DFT results

| formula | symmetry | case | theory | result |
|---|---|---|---|---|
| PtNi3GeSi3 | Pm | - | PBEsol | average volume per atom 12.9 Å^3/atom |
| CaPbSn2O6 | P4/mmm | - | PBEsol | theoretical smallest direct gap 2.507 eV |
| cubic MgCdGa4O8 | F-43m | - | HSE06@PBE | theoretical smallest direct gap 3.633 eV |
| monoclinic ScInAlN3 | Cm | Cm order with 57% unlike pairs | PET-MAD-S 1.6+D3(BJ) (machine-learned potential) | energy relative to the Cc ordering 2.056 meV/atom |